{"formula": "BiPt2SbSc2", "sg": "P-4m2", "xc": "optB88-vdW", "remark": "doubtful: it includes the strain energy of another functional's geometry", "energy of mixing from ScPtSb and ScPtBi in the F-43m structure [meV/atom]": 2.170}
{"formula": "BiPt4Sb3Sc4", "sg": "P-43m", "xc": "HSE06", "remark": "doubtful: it includes the strain energy of another functional's geometry", "energy of mixing from ScPtSb and ScPtBi in the F-43m structure [meV/atom]": 1.809}